Simulation summary

Q: What does r2SCAN give for BaAlSn (P-6m2) (on the lattice of BaAlGe)?
A: The second-order elastic constant C13 is 35.60 GPa, the second-order elastic constant C33 is 91.27 GPa, the second-order elastic constant C44 is 39.77 GPa, the νH is 0.263, the longitudinal wave velocity of the polycrystalline aggregate is 4.830 km s⁻¹ and the transverse sound velocity vt of the polycrystalline aggregate is 2.738 km s⁻¹.

Task: estimate the PW91 result for Ti₂BiNaO₆ (#99) (remark: doubtful: it relaxed to a cell whose proportions differ from the given one's by over 8%).
Answer: second-order elastic constant C13 62.94 GPa, second-order elastic constant C33 44.13 GPa, second-order elastic constant C44 13.70 GPa and νH 0.327

Task: estimate the r²SCAN+rVV10 result for Al₃PAs₂ (#156).
Answer: second-order elastic constant C13 41.38 GPa, second-order elastic constant C33 163.4 GPa, second-order elastic constant C44 41.10 GPa, νH 0.261, empirically predicted hardness HV 7.052 GPa and longitudinal wave velocity of the polycrystalline aggregate 6.610 km s⁻¹

Task: estimate the PBEsol result for Hf2N2Se (P-3m1).
Answer: second-order elastic constant C13 96.01 GPa, second-order elastic constant C33 279.9 GPa, second-order elastic constant C44 101.0 GPa, νH 0.281, longitudinal wave velocity of the polycrystalline aggregate 5.235 km s⁻¹ and transverse sound velocity vt of the polycrystalline aggregate 2.890 km s⁻¹

Q: What does vdW-DF-cx give for ordered KCl₀.₈I₀.₂ (#166)?
A: The second-order elastic constant C13 is 12.75 GPa, the second-order elastic constant C33 is 22.50 GPa, the second-order elastic constant C44 is 14.35 GPa, the νH is 0.266, the longitudinal wave velocity of the polycrystalline aggregate is 3.512 km s⁻¹ and the transverse sound velocity vt of the polycrystalline aggregate is 1.982 km s⁻¹.

Task: estimate the r²SCAN+D4 result for Ag₃SI (#146).
Answer: second-order elastic constant C13 38.77 GPa, second-order elastic constant C33 64.78 GPa, second-order elastic constant C44 9.14 GPa, νH 0.393, longitudinal wave velocity of the polycrystalline aggregate 3.116 km s⁻¹ and transverse sound velocity vt of the polycrystalline aggregate 1.310 km s⁻¹

Task: estimate the r2SCAN result for ordered Ga₀.₅Al₀.₅P (#160).
Answer: second-order elastic constant C13 42.59 GPa, second-order elastic constant C33 185.0 GPa, second-order elastic constant C44 48.82 GPa, νH 0.245, empirically predicted hardness HV 8.338 GPa and longitudinal wave velocity of the polycrystalline aggregate 7.108 km s⁻¹

Task: estimate the PBE result for Al₂GaSbAs₂ (#119).
Answer: second-order elastic constant C13 41.51 GPa, second-order elastic constant C33 91.19 GPa, second-order elastic constant C44 43.75 GPa, νH 0.248, empirically predicted hardness HV 5.297 GPa and longitudinal wave velocity of the polycrystalline aggregate 4.966 km s⁻¹

Task: estimate the PBEsol result for SnSi₂C₃ (#156).
Answer: second-order elastic constant C13 65.89 GPa, second-order elastic constant C33 448.2 GPa and second-order elastic constant C44 113.0 GPa

Task: estimate the PBE result for Cd₂MgSSe₂ (#164).
Answer: second-order elastic constant C13 42.45 GPa, second-order elastic constant C33 108.5 GPa, second-order elastic constant C44 32.18 GPa, νH 0.280, longitudinal wave velocity of the polycrystalline aggregate 4.421 km s⁻¹ and transverse sound velocity vt of the polycrystalline aggregate 2.444 km s⁻¹

Task: estimate the r2SCAN result for CoRuMo₂ (#123).
Answer: second-order elastic constant C13 220.4 GPa, second-order elastic constant C33 426.8 GPa, second-order elastic constant C44 152.3 GPa, νH 0.310, longitudinal wave velocity of the polycrystalline aggregate 6.478 km s⁻¹ and transverse sound velocity vt of the polycrystalline aggregate 3.398 km s⁻¹

Q: What does r2SCAN give for ScInN2 (R-3m)?
A: The second-order elastic constant C13 is 96.99 GPa, the second-order elastic constant C33 is 393.5 GPa and the second-order elastic constant C44 is 107.8 GPa.

Task: estimate the PBE result for Zn₂Hg₃MgS₆ (#156).
Answer: second-order elastic constant C13 38.80 GPa, second-order elastic constant C33 102.5 GPa, second-order elastic constant C44 17.43 GPa, νH 0.345, longitudinal wave velocity of the polycrystalline aggregate 3.854 km s⁻¹ and transverse sound velocity vt of the polycrystalline aggregate 1.875 km s⁻¹

Q: What does PBEsol give for ZnCuMgO₃ (#156)?
A: The second-order elastic constant C13 is 96.13 GPa, the second-order elastic constant C33 is 195.3 GPa, the second-order elastic constant C44 is 29.59 GPa and the largest atomic spin magnetic moment is 0.254 μB.

Q: What does PBE give for B₂NP (#156)?
A: The second-order elastic constant C13 is 55.28 GPa, the second-order elastic constant C33 is 643.7 GPa and the second-order elastic constant C44 is 166.6 GPa.

Q: What does r2SCAN give for HfSiC₂ (#156)?
A: The second-order elastic constant C13 is 103.0 GPa, the second-order elastic constant C33 is 360.0 GPa, the second-order elastic constant C44 is 21.38 GPa and the νH is 0.352.

Q: What does r2SCAN give for Al₃BiO₆ (#146)?
A: The second-order elastic constant C13 is 94.77 GPa, the second-order elastic constant C33 is 336.4 GPa, the second-order elastic constant C44 is 84.69 GPa, the νH is 0.281, the longitudinal wave velocity of the polycrystalline aggregate is 7.172 km s⁻¹ and the transverse sound velocity vt of the polycrystalline aggregate is 3.960 km s⁻¹.

Q: What does PBEsol give for B₄AlNAs₄ (#160)?
A: The second-order elastic constant C13 is 46.71 GPa, the second-order elastic constant C33 is 339.6 GPa, the second-order elastic constant C44 is 93.73 GPa, the νH is 0.184, the longitudinal wave velocity of the polycrystalline aggregate is 7.853 km s⁻¹ and the transverse sound velocity vt of the polycrystalline aggregate is 4.887 km s⁻¹.

Task: estimate the PBE result for ZnPbTe₂ (#166).
Answer: second-order elastic constant C13 33.92 GPa, second-order elastic constant C33 73.41 GPa, second-order elastic constant C44 20.72 GPa, νH 0.335, longitudinal wave velocity of the polycrystalline aggregate 3.037 km s⁻¹ and transverse sound velocity vt of the polycrystalline aggregate 1.513 km s⁻¹

Task: estimate the PBEsol result for Al₂Sc₂YN₅ (#166).
Answer: second-order elastic constant C13 97.40 GPa, second-order elastic constant C33 458.6 GPa, second-order elastic constant C44 128.8 GPa, νH 0.240, longitudinal wave velocity of the polycrystalline aggregate 9.110 km s⁻¹ and transverse sound velocity vt of the polycrystalline aggregate 5.329 km s⁻¹

Task: estimate the PBEsol result for Ga₃SbAs₂ (#156) (remark: doubtful).
Answer: second-order elastic constant C13 30.27 GPa, second-order elastic constant C33 127.9 GPa and second-order elastic constant C44 33.49 GPa

Task: estimate the rVV10 result for GeSc₄Te₇ (#164).
Answer: second-order elastic constant C13 17.16 GPa, second-order elastic constant C33 49.45 GPa, second-order elastic constant C44 13.94 GPa and νH 0.258

Task: estimate the r2SCAN result for beta-Sn.
Answer: second-order elastic constant C13 34.17 GPa, second-order elastic constant C33 87.47 GPa, second-order elastic constant C44 26.35 GPa and νH 0.318
Experiment gives it a C13 of 36.42 GPa (β, single crystal, 77 K), a C33 of 90.7 GPa (β (body-centered tetragonal)), a C44 of 22 GPa (tetragonal, single crystal, 298 K, adiabatic) and a Poisson's ratio of 0.33 (tetragonal, 298 K).

Task: estimate the PBE result for ordered In₀.₅Ga₀.₅Sb (#166).
Answer: second-order elastic constant C13 48.62 GPa, second-order elastic constant C33 57.31 GPa, second-order elastic constant C44 29.07 GPa, νH 0.380, longitudinal wave velocity of the polycrystalline aggregate 3.244 km s⁻¹ and transverse sound velocity vt of the polycrystalline aggregate 1.429 km s⁻¹

Q: What does PBE give for ordered AlAs₀.₅Sb₀.₅ (#160)?
A: The second-order elastic constant C13 is 27.23 GPa, the second-order elastic constant C33 is 115.1 GPa and the second-order elastic constant C44 is 30.33 GPa.

Q: What does PBE give for GaY₂Sc₃N₆ (#146)?
A: The second-order elastic constant C13 is 97.90 GPa, the second-order elastic constant C33 is 134.4 GPa, the second-order elastic constant C44 is 97.54 GPa, the νH is 0.331, the longitudinal wave velocity of the polycrystalline aggregate is 6.671 km s⁻¹ and the transverse sound velocity vt of the polycrystalline aggregate is 3.353 km s⁻¹.

Task: estimate the PBE result for NbMo2 (I4/mmm).
Answer: second-order elastic constant C13 143.6 GPa, second-order elastic constant C33 394.0 GPa, second-order elastic constant C44 81.00 GPa, orientationally averaged unscreened plasma frequency 7.218 eV, in-plane Drude plasma frequency 7.452 eV and Drude plasma energy ħω_p along the c axis 6.725 eV

Task: estimate the r2SCAN result for ordered Sn₀.₂₅Ge₀.₁₂₅Si₀.₆₂₅ (#111).
Answer: second-order elastic constant C13 49.48 GPa, second-order elastic constant C33 129.3 GPa, second-order elastic constant C44 62.59 GPa, νH 0.220, empirically predicted hardness HV 7.827 GPa and longitudinal wave velocity of the polycrystalline aggregate 6.059 km s⁻¹

Task: estimate the PBE result for CaMg2N2 (P-3m1).
Answer: second-order elastic constant C13 51.67 GPa, second-order elastic constant C33 168.3 GPa, second-order elastic constant C44 85.62 GPa, νH 0.209, longitudinal wave velocity of the polycrystalline aggregate 8.291 km s⁻¹ and transverse sound velocity vt of the polycrystalline aggregate 5.027 km s⁻¹

Q: What does PBEsol give for TaTiSi₂ (#187)?
A: The second-order elastic constant C13 is 126.0 GPa, the second-order elastic constant C33 is 352.1 GPa, the second-order elastic constant C44 is 124.1 GPa, the νH is 0.329, the longitudinal wave velocity of the polycrystalline aggregate is 5.736 km s⁻¹ and the transverse sound velocity vt of the polycrystalline aggregate is 2.899 km s⁻¹.

Task: estimate the rev-vdW-DF2 result for ReSSe (#160).
Answer: second-order elastic constant C13 33.19 GPa, second-order elastic constant C33 51.51 GPa, second-order elastic constant C44 7.71 GPa and νH 0.298

Task: estimate the PBEsol result for Pb₂SbF (#123) (on the lattice of Ba2SbF).
Answer: second-order elastic constant C13 1.80 GPa, second-order elastic constant C33 30.58 GPa, second-order elastic constant C44 11.69 GPa and νH 0.205